amorphous mixed oxide of indium, gallium and zinc in the atomic proportions 1:3:2, 96 O atoms, undefected host, quenched structure no. 5
functional: HSE06 on r2SCAN geometries
remark: such values missed their lab check; a learned potential made the glass
absolute oxygen-17 quadrupolar coupling C_Q averaged over all oxygen atoms: 4.32 MHz
mean absolute ¹⁷O quadrupolar coupling constant C_Q over the 65 sites coordinated by 3 metal atoms: 5.11 MHz
mean absolute ¹⁷O quadrupolar coupling constant C_Q over the 30 sites coordinated by 4 metal atoms: 2.56 MHz

amorphous In-Zn oxide (In:Zn = 1:3), 81 O atoms, defect-free, quenched sample 3
functional: HSE06 on r2SCAN geometries
remark: such values missed their lab check; a learned potential made the glass
absolute oxygen-17 quadrupolar coupling C_Q averaged over all oxygen atoms: 2.45 MHz
mean absolute ¹⁷O quadrupolar coupling constant C_Q over the 4 sites coordinated by 3 metal atoms: 3.90 MHz
mean absolute ¹⁷O quadrupolar coupling constant C_Q over the 74 sites coordinated by 4 metal atoms: 2.37 MHz
mean absolute ¹⁷O quadrupolar coupling constant C_Q over the 3 sites coordinated by 5 metal atoms: 2.43 MHz

amorphous mixed oxide of indium, gallium and zinc in the atomic proportions 2:1:1, 99 O atoms, undefected host, quenched structure no. 4
functional: HSE06 on r2SCAN geometries
remark: such values missed their lab check; a learned potential made the glass
absolute oxygen-17 quadrupolar coupling C_Q averaged over all oxygen atoms: 3.55 MHz
mean absolute ¹⁷O quadrupolar coupling constant C_Q over the 40 sites coordinated by 3 metal atoms: 4.94 MHz
mean absolute ¹⁷O quadrupolar coupling constant C_Q over the 57 sites coordinated by 4 metal atoms: 2.63 MHz

amorphous In-Ga-Zn oxide (In:Ga:Zn = 3:1:1), 98 O atoms, defect-free, quenched sample 2
functional: r2SCAN meta-GGA
remark: such values missed their lab check; a learned potential made the glass
absolute oxygen-17 quadrupolar coupling C_Q averaged over all oxygen atoms: 3.06 MHz
mean absolute ¹⁷O quadrupolar coupling constant C_Q over the 32 sites coordinated by 3 metal atoms: 4.41 MHz
mean absolute ¹⁷O quadrupolar coupling constant C_Q over the 66 sites coordinated by 4 metal atoms: 2.41 MHz

amorphous Ga2O3, 108 O atoms, undefected host, quenched structure no. 1
functional: LAK on r2SCAN geometries
remark: such values missed their lab check; a learned potential made the glass
absolute oxygen-17 quadrupolar coupling C_Q averaged over all oxygen atoms: 4.79 MHz
mean absolute ¹⁷O quadrupolar coupling constant C_Q over the 98 sites coordinated by 3 metal atoms: 4.92 MHz
mean absolute ¹⁷O quadrupolar coupling constant C_Q over the 9 sites coordinated by 4 metal atoms: 3.09 MHz

amorphous mixed oxide of indium, gallium and zinc in the atomic proportions 2:2:1, 98 O atoms, undefected host, quenched structure no. 8
functional: HSE06 on r2SCAN geometries
remark: such values missed their lab check; a learned potential made the glass
absolute oxygen-17 quadrupolar coupling C_Q averaged over all oxygen atoms: 4.21 MHz
mean absolute ¹⁷O quadrupolar coupling constant C_Q over the 61 sites coordinated by 3 metal atoms: 5.13 MHz
mean absolute ¹⁷O quadrupolar coupling constant C_Q over the 37 sites coordinated by 4 metal atoms: 2.70 MHz

melt-quenched amorphous InGaZnO4 (quench rate 3 K/ps), 96 O atoms, undefected host, quenched structure no. 1
functional: r2SCAN with semicore states
remark: such values missed their lab check; a learned potential made the glass
absolute oxygen-17 quadrupolar coupling C_Q averaged over all oxygen atoms: 3.65 MHz
mean absolute ¹⁷O quadrupolar coupling constant C_Q over the 46 sites coordinated by 3 metal atoms: 4.75 MHz
mean absolute ¹⁷O quadrupolar coupling constant C_Q over the 50 sites coordinated by 4 metal atoms: 2.63 MHz

amorphous mixed oxide of indium, gallium and zinc in the atomic proportions 3:1:2, 96 O atoms, undefected host, quenched structure no. 3
functional: LAK on r2SCAN geometries
remark: such values missed their lab check; a learned potential made the glass
absolute oxygen-17 quadrupolar coupling C_Q averaged over all oxygen atoms: 2.98 MHz
mean absolute ¹⁷O quadrupolar coupling constant C_Q over the 36 sites coordinated by 3 metal atoms: 4.16 MHz
mean absolute ¹⁷O quadrupolar coupling constant C_Q over the 60 sites coordinated by 4 metal atoms: 2.28 MHz

amorphous indium-zinc oxide (1:2 In:Zn), 84 O atoms, undefected host, quenched structure no. 1
functional: HSE06 on r2SCAN geometries
remark: such values missed their lab check; a learned potential made the glass
absolute oxygen-17 quadrupolar coupling C_Q averaged over all oxygen atoms: 2.63 MHz
mean absolute ¹⁷O quadrupolar coupling constant C_Q over the 9 sites coordinated by 3 metal atoms: 4.16 MHz
mean absolute ¹⁷O quadrupolar coupling constant C_Q over the 72 sites coordinated by 4 metal atoms: 2.44 MHz
mean absolute ¹⁷O quadrupolar coupling constant C_Q over the 3 sites coordinated by 5 metal atoms: 2.64 MHz

amorphous mixed oxide of indium, gallium and zinc in the atomic proportions 1:3:6, 84 O atoms, undefected host, quenched structure no. 1
functional: HSE06 on r2SCAN geometries
remark: such values missed their lab check; a learned potential made the glass
absolute oxygen-17 quadrupolar coupling C_Q averaged over all oxygen atoms: 3.77 MHz
mean absolute ¹⁷O quadrupolar coupling constant C_Q over the 34 sites coordinated by 3 metal atoms: 5.04 MHz
mean absolute ¹⁷O quadrupolar coupling constant C_Q over the 49 sites coordinated by 4 metal atoms: 2.85 MHz

amorphous In2O3, no defects introduced
functional: r2SCAN meta-GGA
remark: such values missed their lab check; a learned potential made the glass
¹⁷O C_Q magnitude averaged over sites and over 4 quenched models: 3.10 MHz
¹⁷O NMR quadrupolar coupling C_Q (mean absolute value, minimum over 4 melt-quench models): 2.94 MHz
mean ¹⁷O QCC magnitude (C_Q, highest of 4 quenched configurations): 3.32 MHz
scatter (1σ) of the mean size of the quadrupole coupling C_Q of ¹⁷O (over 4 quenched samples): 0.16 MHz

amorphous In-Ga oxide (In:Ga = 1:1), 108 O atoms, defect-free, quenched sample 2
functional: r2SCAN with semicore states
remark: such values missed their lab check; a learned potential made the glass
absolute oxygen-17 quadrupolar coupling C_Q averaged over all oxygen atoms: 4.03 MHz
mean absolute ¹⁷O quadrupolar coupling constant C_Q over the 64 sites coordinated by 3 metal atoms: 4.99 MHz
mean absolute ¹⁷O quadrupolar coupling constant C_Q over the 44 sites coordinated by 4 metal atoms: 2.65 MHz

amorphous indium-zinc oxide (5:1 In:Zn), 102 O atoms, undefected host, quenched structure no. 1
functional: LAK on r2SCAN geometries
remark: such values missed their lab check; a learned potential made the glass
absolute oxygen-17 quadrupolar coupling C_Q averaged over all oxygen atoms: 2.82 MHz
mean absolute ¹⁷O quadrupolar coupling constant C_Q over the 26 sites coordinated by 3 metal atoms: 4.46 MHz
mean absolute ¹⁷O quadrupolar coupling constant C_Q over the 71 sites coordinated by 4 metal atoms: 2.31 MHz
mean absolute ¹⁷O quadrupolar coupling constant C_Q over the 5 sites coordinated by 5 metal atoms: 1.59 MHz

amorphous gallium-zinc oxide (2:1 Ga:Zn), 96 O atoms, undefected host, quenched structure no. 2
functional: HSE06 on r2SCAN geometries
remark: such values missed their lab check; a learned potential made the glass
absolute oxygen-17 quadrupolar coupling C_Q averaged over all oxygen atoms: 4.92 MHz
mean absolute ¹⁷O quadrupolar coupling constant C_Q over the 76 sites coordinated by 3 metal atoms: 5.27 MHz
mean absolute ¹⁷O quadrupolar coupling constant C_Q over the 18 sites coordinated by 4 metal atoms: 3.45 MHz

amorphous mixed oxide of indium, gallium and zinc in the atomic proportions 5:1:6, 90 O atoms, undefected host, quenched structure no. 2
functional: r2SCAN meta-GGA
remark: such values missed their lab check; a learned potential made the glass
absolute oxygen-17 quadrupolar coupling C_Q averaged over all oxygen atoms: 2.65 MHz
mean absolute ¹⁷O quadrupolar coupling constant C_Q over the 21 sites coordinated by 3 metal atoms: 3.71 MHz
mean absolute ¹⁷O quadrupolar coupling constant C_Q over the 69 sites coordinated by 4 metal atoms: 2.33 MHz

amorphous mixed oxide of indium, gallium and zinc in the atomic proportions 5:1:3, 96 O atoms, undefected host, quenched structure no. 4
functional: r2SCAN with semicore states
remark: such values missed their lab check; a learned potential made the glass
absolute oxygen-17 quadrupolar coupling C_Q averaged over all oxygen atoms: 3.08 MHz
mean absolute ¹⁷O quadrupolar coupling constant C_Q over the 28 sites coordinated by 3 metal atoms: 4.85 MHz
mean absolute ¹⁷O quadrupolar coupling constant C_Q over the 68 sites coordinated by 4 metal atoms: 2.36 MHz